Task: estimate the PBEsol result for Ga6PN5 (Cm).
Answer: mean Ga–neighbor distance (3 nearest neighbors) 1.973 Å

Q: What does PBEsol give for a freestanding sheet of BiGaS₃ (remark: doubtful)?
A: The mean Ga–neighbor distance (3 nearest neighbors) is 2.364 Å.